compound  space group  method  Sb 5s electron count per atom (filled states)  occupied Sb 5s band center relative to the Fermi level [eV]  Sb 5p electron count per atom (filled states)  occupied Sb 5p band center relative to the Fermi level [eV]
La5Pt2Sb  I4/mcm  r2SCAN  1.5  -9.46  3.7  -2.70